DFT results

Crystal & Space group & System & Functional & Remark & Result \\
\hline
BaCuAlSi$_2$ & No. 119 & uniaxially strained by -0.8% along [001] & PBEsol & without LO-TO splitting & highest zone-center phonon frequency 367 cm-1 \\
InAl2B2N5 & Imm2 & -3% uniaxial strain along [001] & SOGGA11 & - & calculated smallest direct gap 2.439 eV \\
InGa$_3$Al$_2$P$_6$ & No. 25 & - & r2SCAN & - & lattice constant a 3.910 Å; lattice constant b 11.75 Å; lattice constant c 5.539 Å; density 3.679 g/cm³; mean distance to the nearest neighbour 2.378 Å \\
Sc$_2$HfIn$_3$ & No. 123 & - & N12 & - & density of states within about 0.4 eV of the Fermi level 0.854 states/eV per atom \\
Al$_2$Co$_3$RhNi$_2$ & No. 69 & - & AM05+SOC & - & density of states within about 0.4 eV of the Fermi level 1.257 states/eV per atom; largest spin moment on one atom 1.388 μB; largest orbital moment on one atom, in size 0.087 μB \\
Ag$_2$Sb$_2$SeS$_5$ & No. 8 & - & r2SCAN+D4+SOC & - & calculated band gap 0.00 eV \\
MnFe2In & Fm-3m & - & HSE06 & not the ground state & density of states within about 0.2 eV of the Fermi level 0.616 states/eV per atom; spin polarisation near the Fermi level -67.46 %; largest spin moment on one atom 4.208 μB \\
WMoSe$_4$ & No. 8 & - & GFN1-xTB (tight binding) & doubtful: it relaxed to a cell whose proportions differ from the given one's by over 8%; without LO-TO splitting & highest zone-center phonon frequency 304 cm-1 \\
LiNbO$_3$ & No. 99 & - & r2SCAN & - & median energy of the optical transitions 6.922 eV \\
HfNb2C & Cmmm & - & PBEsol+SOC & - & density of states within about 0.2 eV of the Fermi level 0.545 states/eV per atom \\
D019 Fe$_3$Ga & - & ε$_{biax}$ = -1.6% in the (10$\bar{1}$0) plane & optB86b-vdW & - & net magnetic moment 1.53 μB/atom \\
VZrCrRu & P4mm & on the lattice of TaZrCrRu & r2SCAN & doubtful & density of states within about 0.2 eV of the Fermi level 0.822 states/eV per atom; mean Fermi velocity 2.778 10⁵ m/s; spin polarisation near the Fermi level -72.21 %; largest spin moment on one atom 2.327 μB \\